{"compound": "V5S8", "space_group": "P312", "method": "r2SCAN+rVV10", "net magnetic moment [μB per atom]": 0.00}
{"compound": "Ce3Ni4Si4", "space_group": "Immm", "method": "r2SCAN", "net magnetic moment [μB per atom]": 0.00}
{"compound": "Mn5Sn(PO4)6", "space_group": "P1", "method": "r2SCAN+U", "net magnetic moment [μB per atom]": 0.14}
{"compound": "Ti2NbMn2", "space_group": "Cmcm", "method": "r2SCAN", "net magnetic moment [μB per atom]": 0.05}